1. Cd1 O6 Pt1 Sb1 (P$\bar{3}$1c, No. 163): DFT (r2SCAN) Cd 4d projected DOS at the Fermi level (states/eV per Cd atom) 0.037, Pt 5d projected DOS at the Fermi level (states/eV per Pt atom) 1.16, Sb 5s projected DOS at the Fermi level (states/eV per Sb atom) 0.010, Sb 5p projected DOS at the Fermi level (states/eV per Sb atom) 0.036, O 2p projected DOS at the Fermi level (states/eV per O atom) 0.40
2. Ga5 La3 (Cmcm, No. 63): DFT (r2SCAN) La 5d projected DOS at the Fermi level (states/eV per La atom) 0.83, La 4f projected DOS at the Fermi level (states/eV per La atom) 0.066, Ga 4s projected DOS at the Fermi level (states/eV per Ga atom) 0.014, Ga 4p projected DOS at the Fermi level (states/eV per Ga atom) 0.27
3. Au12 Cu6 Ni1 (R$\bar{3}$, No. 148): DFT (r2SCAN) Ni 3d projected DOS at the Fermi level (states/eV per Ni atom) 1.28, Cu 3d projected DOS at the Fermi level (states/eV per Cu atom) 0.093, Au 5d projected DOS at the Fermi level (states/eV per Au atom) 0.090
4. H1 Si1 Th1 (Cmcm, No. 63): DFT (r2SCAN) Th 6d projected DOS at the Fermi level (states/eV per Th atom) 0.54, Th 5f projected DOS at the Fermi level (states/eV per Th atom) 0.35, Si 3p projected DOS at the Fermi level (states/eV per Si atom) 0.23, H 1s projected DOS at the Fermi level (states/eV per H atom) 0.014
5. Au1 Ba1 Ga2 Ni1 (P4/nmm, No. 129): DFT (r2SCAN) Ba 5d projected DOS at the Fermi level (states/eV per Ba atom) 0.41, Ni 3d projected DOS at the Fermi level (states/eV per Ni atom) 0.57, Au 5d projected DOS at the Fermi level (states/eV per Au atom) 0.12, Ga 4s projected DOS at the Fermi level (states/eV per Ga atom) 0.063, Ga 4p projected DOS at the Fermi level (states/eV per Ga atom) 0.58
6. Fe3 O16 P4 (P2$_1$/c, No. 14): r2SCAN+U Fe 3d projected DOS at the Fermi level (states/eV per Fe atom) 0.12, P 3p projected DOS at the Fermi level (states/eV per P atom) 0.004, O 2p projected DOS at the Fermi level (states/eV per O atom) 0.31
7. Co1 Ir1 La8 Rh2 (P2/m, No. 10): DFT (r2SCAN) La 5d projected DOS at the Fermi level (states/eV per La atom) 0.85, La 4f projected DOS at the Fermi level (states/eV per La atom) 0.082, Co 3d projected DOS at the Fermi level (states/eV per Co atom) 0.30, Rh 4d projected DOS at the Fermi level (states/eV per Rh atom) 0.13, Ir 5d projected DOS at the Fermi level (states/eV per Ir atom) 0.093
8. Ge1 Mg2 Rh5 (Pbam, No. 55): DFT (r2SCAN) Rh 4d projected DOS at the Fermi level (states/eV per Rh atom) 0.90, Ge 4s projected DOS at the Fermi level (states/eV per Ge atom) 0.057, Ge 4p projected DOS at the Fermi level (states/eV per Ge atom) 0.35
9. Ni1 Rh2 Te4 (Fd$\bar{3}$m, No. 227): DFT (r2SCAN) Ni 3d projected DOS at the Fermi level (states/eV per Ni atom) 0.44, Rh 4d projected DOS at the Fermi level (states/eV per Rh atom) 0.24, Te 5s projected DOS at the Fermi level (states/eV per Te atom) 0.007, Te 5p projected DOS at the Fermi level (states/eV per Te atom) 0.34
10. Au2 Ba1 Ga1 Mg1 (I$\bar{4}$m2, No. 119): DFT (r2SCAN) Ba 5d projected DOS at the Fermi level (states/eV per Ba atom) 0.61, Au 5d projected DOS at the Fermi level (states/eV per Au atom) 0.080, Ga 4s projected DOS at the Fermi level (states/eV per Ga atom) 0.061, Ga 4p projected DOS at the Fermi level (states/eV per Ga atom) 0.85
11. Fe2 Hf1 Ta1 (P4/mmm, No. 123): DFT (r2SCAN) Hf 5d projected DOS at the Fermi level (states/eV per Hf atom) 0.35, Ta 5d projected DOS at the Fermi level (states/eV per Ta atom) 0.60, Fe 3d projected DOS at the Fermi level (states/eV per Fe atom) 0.46
12. Mg1 P1 Ru1 (Pnma, No. 62): DFT (r2SCAN) Ru 4d projected DOS at the Fermi level (states/eV per Ru atom) 0.73, P 3p projected DOS at the Fermi level (states/eV per P atom) 0.27
13. Mg4Sn5 (I4/mmm): DFT (r2SCAN) Sn 5s projected DOS at the Fermi level (states/eV per Sn atom) 0.094, Sn 5p projected DOS at the Fermi level (states/eV per Sn atom) 0.51
14. TaMnB2 (Pnma): DFT (r2SCAN) Ta 5d projected DOS at the Fermi level (states/eV per Ta atom) 0.39, Mn 3d projected DOS at the Fermi level (states/eV per Mn atom) 0.79, B 2p projected DOS at the Fermi level (states/eV per B atom) 0.088
15. Pd2 Rh1 Y3 (P4/mmm, No. 123): DFT (r2SCAN) Y 4d projected DOS at the Fermi level (states/eV per Y atom) 0.56, Rh 4d projected DOS at the Fermi level (states/eV per Rh atom) 0.65, Pd 4d projected DOS at the Fermi level (states/eV per Pd atom) 0.15
16. B2 Mn1 Mo2 (P4/mbm, No. 127): DFT (r2SCAN) Mo 4d projected DOS at the Fermi level (states/eV per Mo atom) 0.49, Mn 3d projected DOS at the Fermi level (states/eV per Mn atom) 0.48, B 2p projected DOS at the Fermi level (states/eV per B atom) 0.055